Computed values

dititanium nitride [P4₂/mnm], lithium interstitial migration by r2SCAN meta-GGA => Li magnetic moment in the lowest-energy configuration 0.0 μ_B, ΔV_rel (ground state) 6.9 Å3, d_min(Li-Ti) in the lowest-energy configuration 2.13 Å, d_min(Li-N) in the lowest-energy configuration 2.13 Å